## In4AlAs2Sb3 (Cm)
DFT (PBEsol) results
lowest ω_opt(Γ) (< 0 if imaginary): 36.22 1/cm

## TaNbN₂ (Amm2, no. 38)
PET-OMat-S (machine-learned potential) results
compression modulus: 332 GPa

## B1 caesium chloride, (001) slab, 13.8 Å thick
PBEsol+D3(BJ) results
E_surf: 0.21 J m-2

## W₂MoCrN₄ (P3m1, no. 156), neutral Cr antisite on the Mo site, 32-atom cell, chemical potentials of the pure elements
DFT (PBE) results
remark: doubtful
E_form: -0.06 eV